Crystal, Space group, System, Functional, Result
SrCuTeO6, "P-31m, #162", -, PBEsol+DMFT, largest lasting moment of a d shell in the paramagnet 0.191 μB; largest instantaneous moment of a d shell 0.936 μB; mass enhancement of the quasiparticles 1.162
Pt3Ni4, R3, -, PBEsol+DMFT, largest lasting moment of a d shell in the paramagnet 0.373 μB; largest instantaneous moment of a d shell 1.060 μB; mass enhancement of the quasiparticles 1.848
Hf4TiMo, "Amm2, #38", -, PBEsol+DMFT, largest lasting moment of a d shell in the paramagnet 0.279 μB; largest instantaneous moment of a d shell 1.698 μB; mass enhancement of the quasiparticles 1.101
quaternary Heusler MnRhCoSn, -, -, PBEsol+DMFT, largest lasting moment of a d shell in the paramagnet 3.809 μB; largest instantaneous moment of a d shell 3.923 μB
Sr2Cu2O5, "Pbam, #55", -1.2% uniaxial deformation along [100], PBEsol+DMFT, largest lasting moment of a d shell in the paramagnet 0.038 μB; largest instantaneous moment of a d shell 0.862 μB; mass enhancement of the quasiparticles 1.159
CsVAs2Se7, C2, on the lattice of CsVAs2S7, PBEsol+DMFT, largest lasting moment of a d shell in the paramagnet 1.124 μB; largest instantaneous moment of a d shell 2.062 μB; mass enhancement of the quasiparticles 2.068
CrRuFe2, "P4/mmm, #123", +1.6% uniaxial deformation along [110], PBEsol+DMFT, largest lasting moment of a d shell in the paramagnet 0.705 μB; largest instantaneous moment of a d shell 2.078 μB; mass enhancement of the quasiparticles 1.776
Ir5Ni7, "P3m1, #156", -, PBEsol+DMFT, largest lasting moment of a d shell in the paramagnet 0.355 μB; largest instantaneous moment of a d shell 1.053 μB; mass enhancement of the quasiparticles 1.636
α-TiPd, -, -, PBEsol+DMFT, largest lasting moment of a d shell in the paramagnet 0.325 μB; largest instantaneous moment of a d shell 1.679 μB; mass enhancement of the quasiparticles 1.285
Ni2SnCuIn2, "P3m1, #156", -, PBEsol+DMFT, largest lasting moment of a d shell in the paramagnet 0.059 μB; largest instantaneous moment of a d shell 0.960 μB; mass enhancement of the quasiparticles 1.211
Ta2Co3Al3, "P4mm, #99", -, PBEsol+DMFT, largest lasting moment of a d shell in the paramagnet 0.207 μB; largest instantaneous moment of a d shell 1.455 μB; mass enhancement of the quasiparticles 1.301
Mn2HgGa, P4/mmm, -, PBEsol+DMFT, largest lasting moment of a d shell in the paramagnet 3.162 μB; largest instantaneous moment of a d shell 3.385 μB